Calculated properties

formula & symmetry & case & method & remark & result \\
\hline
AuBe intermetallic & No. 198 & (001) facet, film 11.6 angstroms in thickness & r²SCAN & - & average nearest-neighbor distance ⟨d$_{NN}$⟩ 2.398 Å; geometric slab thickness excluding atomic radii 10.01 Å; closest atom–atom distance 2.306 Å \\
Zr$_{2}$Au intermetallic & No. 139 & (100) facet, film 6.6 angstroms in thickness & GGA-PBE & - & average nearest-neighbor distance ⟨d$_{NN}$⟩ 2.913 Å; geometric slab thickness excluding atomic radii 4.731 Å; closest atom–atom distance 2.879 Å \\
Mn$_{3}$Zn$_{2}$Al intermetallic & No. 123 & (110) facet, film 3.9 angstroms in thickness & GGA-PBE & - & average nearest-neighbor distance ⟨d$_{NN}$⟩ 2.618 Å; geometric slab thickness excluding atomic radii 2.172 Å; closest atom–atom distance 2.584 Å \\
NbC (niobium carbide) & No. 194 & (10-10) facet, film 12.8 angstroms in thickness & GGA-PBE & - & average nearest-neighbor distance ⟨d$_{NN}$⟩ 2.117 Å; geometric slab thickness excluding atomic radii 10.78 Å; closest atom–atom distance 2.055 Å \\
Ta$_{2}$NbP$_{3}$ (tantalum niobium phosphide) & No. 189 & (10-10) facet, film 4.9 angstroms in thickness & r²SCAN & - & average nearest-neighbor distance ⟨d$_{NN}$⟩ 2.505 Å; geometric slab thickness excluding atomic radii 3.823 Å; closest atom–atom distance 2.485 Å \\
TaAs (tantalum arsenide) & No. 109 & (100) facet, film 3.5 angstroms in thickness & GGA-PBE & - & average nearest-neighbor distance ⟨d$_{NN}$⟩ 2.542 Å; geometric slab thickness excluding atomic radii 4.990 Å; closest atom–atom distance 2.496 Å \\
Ca$_{2}$N (calcium nitride) & No. 166 & (11-20) facet, film 7.1 angstroms in thickness & GGA-PBEsol & - & average nearest-neighbor distance ⟨d$_{NN}$⟩ 2.213 Å; geometric slab thickness excluding atomic radii 5.358 Å; closest atom–atom distance 2.169 Å \\
Ta$_{2}$VC$_{3}$ (tantalum vanadium carbide) & No. 71 & (010) facet, film 4.4 angstroms in thickness & GGA-PBEsol & - & average nearest-neighbor distance ⟨d$_{NN}$⟩ 2.089 Å; geometric slab thickness excluding atomic radii 2.380 Å; closest atom–atom distance 2.061 Å \\
MgSiO3 & R3c & (11-20) surface, 9.8 Å film & GGA-PBE & - & average nearest-neighbor distance ⟨d$_{NN}$⟩ 1.745 Å; geometric slab thickness excluding atomic radii 9.275 Å; closest atom–atom distance 1.607 Å \\
HfZrSi$_{2}$ (hafnium zirconium silicide) & - & film with its surfaces parallel to the (100) planes, thickness ≈ 11 Å, indices referred to the ordered cell, Sc substituted for the outermost Zr & GGA-PBE & - & average nearest-neighbor distance ⟨d$_{NN}$⟩ 2.609 Å; out-of-plane distance between the outermost atoms 9.109 Å; distance from a substituent to the closest unsubstituted atom of the slab 2.630 Å \\
(10-10) Mg$_{3}$SSe$_{2}$ surface & No. 164 & film 6.6 angstroms in thickness & r²SCAN & - & average nearest-neighbor distance ⟨d$_{NN}$⟩ 2.434 Å; geometric slab thickness excluding atomic radii 5.571 Å; closest atom–atom distance 2.318 Å \\
TlF-II & - & atomically thin sheet, number of layers: 1 & rev-vdW-DF2 & - & average nearest-neighbor distance ⟨d$_{NN}$⟩ 2.462 Å; out-of-plane distance between the outermost atoms 3.165 Å; cell length a 5.284 Å; cell parameter along the b axis 5.285 Å \\
AgAl$_{4}$ intermetallic & No. 166 & (10-11) facet, film 5.0 angstroms in thickness & GGA-PBEsol & - & average nearest-neighbor distance ⟨d$_{NN}$⟩ 2.604 Å; geometric slab thickness excluding atomic radii 4.140 Å; closest atom–atom distance 2.554 Å \\
(100) perovskite NaSbO$_{3}$ surface & No. 62 & film 11.0 angstroms in thickness & r²SCAN & - & average nearest-neighbor distance ⟨d$_{NN}$⟩ 2.007 Å; geometric slab thickness excluding atomic radii 10.68 Å; closest atom–atom distance 1.863 Å \\
MoSnSi (molybdenum tin silicide) & No. 153 & (0001) facet, film 11.7 angstroms in thickness & GGA-PBEsol & - & average nearest-neighbor distance ⟨d$_{NN}$⟩ 2.583 Å; geometric slab thickness excluding atomic radii 9.984 Å; closest atom–atom distance 2.452 Å \\
ScAlGa2S6 & R3 & - & GGA-PBE & doubtful & average nearest-neighbor distance ⟨d$_{NN}$⟩ 2.406 Å \\